compound & system & method & result \\
\hline
the transition state of the gas-phase protolysis SiHClI2 + HCl → SiCl2I2 + H2 & singlet path & ωB97X-D3(BJ) & r_H–H (bond being formed) 0.93 Å; Mayer bond order of the nascent H–H bond 0.42 \\
transition state of the gas-phase protolysis SiH(N(CH3)2)3 + PH3 → CH3N(CH3)Si(N(CH3)2)(PH2)N(CH3)CH3 + H2 & on the singlet potential energy surface & ωB97X-D3(BJ) & r_H–H (bond being formed) 1.01 Å; Mayer bond order of the nascent H–H bond 0.38 \\
gas-phase protolysis NiH(tmeda)Cl + H2 → NiH2(tmeda) + HCl & tmeda: tetramethylethylenediamine & ωB97X-D3(BJ) & reactive hydrogen–hydrogen bond length in the second reactant 0.76 Å; Mayer bond order of the reacting H–H bond in the second reactant 1.00 \\
transition state of the gas-phase protolysis TaH3Cp2 + CH3CH2OH → TaH2(CH3CH2O)Cp2 + H2 & on the singlet potential energy surface & ωB97X-D3(BJ) & r_H–H (bond being formed) 0.90 Å; Mayer bond order of the nascent H–H bond 0.53 \\